Calculated properties

| Formula | Space group | System | Functional | Remark | Surface formation energy [J/m2] |
|---|---|---|---|---|---|
| TiSiC$_2$(11$\bar{2}$0) surface | P3m1 | slab thickness = 8.1 Å | DFT-PBEsol | - | 2.08 |
| zinc-blende HgSe | F-43m | (110) surface, 8.7 Å film | DFT (LDA) | doubtful: it includes the strain energy of another functional's geometry | 0.30 |
| PdSi(1 0 0) surface | P4/nmm | slab thickness = 13.6 Å | DFT-PBE | - | 1.10 |
| δ-WN | P-6m2 | (11-20) surface, 7.1 Å film | PW91 | doubtful: it includes the strain energy of another functional's geometry | 1.88 |
| Ti$_2$SiGe(0 1 0) surface | P$\bar{6}$m2 | slab thickness = 3.5 Å | DFT-r2SCAN | doubtful: it includes the strain energy of another functional's geometry | 1.51 |
| Pt2SnSi | Pmn21 | (100) surface, 7.2 Å film | DFT-PBEsol | - | 1.41 |
| BiVO$_4$(1 0 0) surface | P4/nbm | slab thickness = 11.2 Å | CHGNet 0.3.0 (machine-learned potential) | - | 0.16 |
| rock salt HfN(1 1 0) surface | Fm$\bar{3}$m | slab thickness = 4.8 Å | DFT-PBE | - | 2.77 |